H2OSSe2Y2 (Pm, no. 6) was studied in MACE-MPA-0 (machine-learned potential) (remark: doubtful: the cell and its end members may not have kept one structure), where its energy of mixing from YHOSe and YHSSe in the P21/m structure equals 83.37 meV/atom.